First-principles data

1. GaAs (P42/mnm), +3.6% biaxial strain in the (001) plane, other dimensions held: r2SCAN+D4 strain energy 28.17 meV/atom, avg. in-plane stress (+ = tension) 4.857 GPa